First-principles data

intermetallic Co2NiCu (P-6m2, #187) by MACE-MPA-0 (machine-learned potential) (remark: without LO-TO splitting) -> highest phonon wavenumber at q = 0 (without LO–TO splitting) 262 cm-1
ZrNbSi2 (Pmc21) by PET-OMat-S (machine-learned potential) -> G_Hill 102.3 GPa, Young's modulus (Voigt–Reuss–Hill average) 252.8 GPa, highest phonon frequency at q = 0 for the cell used in the calculation 420.9 cm-1
Heusler FeCo2Si, (001) in-plane biaxial strain of +1% by PW91 (remark: doubtful) -> density of states within about 0.2 eV of the Fermi energy 0.987 states/eV per atom, spin polarisation of the electronic states near the Fermi level -60.98 %
Ga2PAs (Pmm2, #25) by DFT-LDA -> atomic volume 20.8 Å3/atom
berlinite AlPO4 (P3221) by GGA-PBE -> CBM effective mass 0.52 m_e
intermetallic Fe4Co3Pd (Im-3m, #229) by PET-OMat-S (machine-learned potential) -> G_Hill 34.75 GPa, Young's modulus (Voigt–Reuss–Hill average) 97.58 GPa, elastic stiffness coefficient c11 170.3 GPa, elastic stiffness coefficient c12 169.1 GPa, elastic stiffness coefficient c44 112.9 GPa
intermetallic FePtNi6 (P4/mmm, #123), (001) in-plane biaxial strain of +3% by GGA-PBEsol (remark: doubtful) -> magnetization M 0.84 Bohr magnetons per atom
Hf2SiGe (Pmmm, #47) by LAK -> formation enthalpy -0.34 eV per atom
scandium indium oxide (ScInO3) (R32, #155), (0001) in-plane biaxial strain of -1.5% by GGA-PBE -> unit-cell parameter a 5.369 Å, c lattice constant 14.84 Å, theoretical density 5.587 g/cm^3, average nearest-neighbor distance 2.098 Å, minimum first-shell coordination distance d_min of O 2.072 Å, maximum first-shell bond length around oxygen 2.282 Å
intermetallic HfW (P4/mmm, #123) by GGA-PBEsol -> density of states within about 0.2 eV of the Fermi energy 1.023 states/eV per atom, Fermi-surface average of vF 4.821 10⁵ m/s
copper neodymium oxide (CuNdO2) (I4_1/amd, #141), same cell size and shape as NaNdO2 by HSE -> largest atomic spin magnetic moment 2.894 Bohr magnetons
BiPTa2O4S4 (Cm, #8) by GGA-PBEsol -> theoretical density 5.807 g/cm^3, average nearest-neighbor distance 2.052 Å, unit-cell parameter a 11.19 Å, lattice parameter b 6.682 Å, c lattice constant 6.990 Å, conventional unit-cell parameter β 119.7 deg